Calculated properties

Crystal	System	Theory	Lowest zone-center optical phonon frequency (negative if imaginary) [cm⁻¹]
In2TeSe	sheet, -2% uniaxial strain in its plane, at right angles to a shortest lattice vector	PBEsol	33.18